When orthorhombic IrPb₃O₇ (space group Cmcm, no. 63) is calculated with r2SCAN meta-GGA, the average Bader volume of Pb is 16.6 Å3, the average Bader volume of Ir is 11.9 Å3 and the average Bader volume of O is 12.5 Å3.

When monoclinic Zn₈PdNi₂ (space group C2/m, no. 12) is calculated with r2SCAN meta-GGA, the average Bader volume of Ni is 12.8 Å3, the average Bader volume of Pd is 17.5 Å3 and the average Bader volume of Zn is 12.5 Å3.

We ran r2SCAN meta-GGA on CaMg3Cu8 (space group R3m) and found that its average Bader volume of Ca is 12.6 Å3, its average Bader volume of Mg is 6.5 Å3 and its average Bader volume of Cu is 18.1 Å3.

We ran r2SCAN meta-GGA on tetragonal Hf₃Te (space group I4̄, no. 82) and found that its average Bader volume of Hf is 19.7 Å3 and its average Bader volume of Te is 28.8 Å3.

When monoclinic GaInAg₆Sr₂ (space group C2/m, no. 12) is calculated with r2SCAN meta-GGA, the average Bader volume of Sr is 21.9 Å3, the average Bader volume of Ag is 25.7 Å3, the average Bader volume of In is 27.7 Å3 and the average Bader volume of Ga is 21.2 Å3.

When orthorhombic Mg₆Ca (space group Pnma, no. 62) is calculated with r2SCAN meta-GGA, the average Bader volume of Ca is 17.9 Å3 and the average Bader volume of Mg is 20.2 Å3.

We ran r2SCAN+U on orthorhombic AgCoSe₂O₆ (space group Pna2₁, no. 33) and found that its average Bader volume of Ag is 17.3 Å3, its average Bader volume of Co is 7.3 Å3, its average Bader volume of Se is 13.3 Å3 and its average Bader volume of O is 13.0 Å3.

When orthorhombic AlGa₂AuLa (space group Imm2, no. 44) is calculated with r2SCAN meta-GGA, the average Bader volume of La is 22.7 Å3, the average Bader volume of Au is 29.6 Å3, the average Bader volume of Ga is 19.5 Å3 and the average Bader volume of Al is 11.4 Å3.

We ran r2SCAN meta-GGA on Zr4PtAl (space group I422) and found that its average Bader volume of Zr is 19.2 Å3, its average Bader volume of Pt is 28.1 Å3 and its average Bader volume of Al is 18.1 Å3.

When hexagonal In₃PdCa₂ (space group P6₃/mmc, no. 194) is calculated with r2SCAN meta-GGA, the average Bader volume of Ca is 15.4 Å3, the average Bader volume of Pd is 27.0 Å3 and the average Bader volume of In is 28.4 Å3.

We ran r2SCAN meta-GGA on orthorhombic AlNbTa₆ (space group Cmmm, no. 65) and found that its average Bader volume of Ta is 18.3 Å3, its average Bader volume of Nb is 16.9 Å3 and its average Bader volume of Al is 14.5 Å3.

We ran r2SCAN+rVV10 on monoclinic Na₂PtBr₆ (disodium hexabromoplatinate) (space group P2₁/c, no. 14) and found that its average Bader volume of Na is 10.0 Å3, its average Bader volume of Pt is 16.1 Å3 and its average Bader volume of Br is 33.8 Å3.